First-principles data

When full-Heusler Co$_{2}$MnGa is calculated with r²SCAN+rVV10, the density of states within about 0.4 eV of the Fermi level is 0.759 states/eV per atom, the spin polarisation near the Fermi level is 14.33 % and the largest spin moment on one atom is 2.970 μB. As measured, Co2MnGa (Fm-3m) has an ordered moment of 3 μB (L21, for Mn).